{"compound": "RuAl", "space_group": "Pm-3m", "system": "Ag on Ru's site", "method": "r²SCAN + defect scattering theory", "remark": "not checked against measurements", "Δρ0/c in the dilute limit [μΩ cm per at.%]": 3.51}
{"compound": "an O vacancy near the interface of SiO2 on the polar faces of GaN", "system": "2.5 Å into the amorphous SiO2 from interface 1, the Ga face, (0001), of GaN against SiO2, at a site bonded to 2 Si", "method": "TASK", "remark": "one site in one model; a lower state of another sort isn't counted; the defect moves or rebonds away from this site; a charge may be bound only by the small cell; the same calculation in HSE06 missed its lab check", "ε(+2/0) − E_VBM, GaN [eV]": 1.27}
{"compound": "bare α-Al2O3(0001)", "system": "ordered monolayer of the amine C6H7N (R-NH2 → RNH2*, R = phenyl), 3.41 molecules per nm², 2 per cell", "method": "rev-vdW-DF2", "⟨N_bonds⟩ (molecule–surface) [per molecule]": 1, "mean bonding distance between nitrogen in the molecule and aluminum in the surface [Å]": 2.02}
{"compound": "a-InGaZnO₄ obtained at a quenching rate of 3 K ps⁻¹", "system": "random O atom, pristine", "method": "r²SCAN with a full core hole", "remark": "such values missed their lab check; a learned potential made the glass", "⟨E_onset⟩ of the O K edge (mean of 3 sites coordinated to 2 In + 1 Ga + 1 Zn, σ_abs = 0.25 Mb, broadening 1 eV, aligned to exp. ZnO peak) [eV]": 532.01, "O K-edge absorption onset averaged over the 3 sites bonded to 3 In and 1 Ga (0.25 Mb threshold, 1 eV broadening, calibrated to the measured ZnO peak) [eV]": 532.11, "⟨E_onset⟩ of the O K edge (mean of 3 sites coordinated to 1 In + 1 Ga + 1 Zn, σ_abs = 0.25 Mb, broadening 1 eV, aligned to exp. ZnO peak) [eV]": 531.90, "site-averaged O K-edge XANES centroid (32 sites, range 528–548 eV, broadening 1 eV, aligned to the experimental ZnO peak) [eV]": 538.51, "O K-edge absorption centroid (528–548 eV, 1 eV broadening, calibrated to the measured ZnO peak, minimum over 32 sites) [eV]": 537.67, "O K-edge NEXAFS centroid position over 528–548 eV, highest among 32 sites, after broadening by 1 eV and aligning to the peak measured for ZnO [eV]": 539.15}
{"compound": "gas-phase dissociative ionization e⁻ + BH3(NCMe) → BH2(NCMe) + H⁺ + 2 e⁻", "system": "NCMe: acetonitrile", "method": "ωB97M-V//ωB97X-D3(BJ)", "remark": "not checked against measurements", "0 K thermochemical limit for the reaction [eV]": 16.65}
{"compound": "a-In-Ga-O (cation ratio In:Ga = 1:1)", "system": "O atom (bonded to 3 Ga; 2.61 Å from the defect) at an O vacancy holding two H (charge +2; as one H on metal and a hydroxyl; the missing O was bonded to 1 In and 2 Ga; nearest metals In at 2.0 Å, Ga at 2.2 Å, Ga at 2.2 Å, Ga at 3.2 Å and In at 3.3 Å)", "method": "r²SCAN", "remark": "not checked against measurements; a learned potential made the glass; the structure isn't a minimum in HSE06; without the cell's charged background, about 0.2 eV higher per unit of positive charge; with the core hole its sign may differ", "initial-state O 1s binding energy relative to the average for oxygen in the defect-free film [eV]": 0.02, "O 1s BE shift (initial state only, same atom, defective minus pristine) [eV]": 0.24}
{"compound": "NiSi", "space_group": "Pnma", "system": "randomly distributed C interstitials, concentration of 6.2 per 100 lattice sites, starting from the MLIP-selected site", "method": "r²SCAN on PBEsol geometries", "remark": "the interstitials may not be on their most stable site; many defects may have changed form on relaxing; a cell changed shape, which a film might not allow", "rough proportion of the projected density of states (PDOS) at the Fermi energy due to nickel [%]": 80, "rough proportion of the projected density of states (PDOS) at the Fermi energy due to silicon [%]": 17, "rough proportion of the projected density of states (PDOS) at the Fermi energy due to carbon [%]": 3}
{"compound": "AlN(10-10), with one NH2 on each top Al and one H on each top N, after adsorbing 6.5 HCl per nm²", "system": "removal of one surface atom as AlCl3(g), 0.93 nm² cell", "method": "HSE06//r²SCAN+rVV10", "remark": "not checked against measurements; an upper bound", "removal energy at the easiest site found, with any ligands taken from the surface [eV]": 5.54}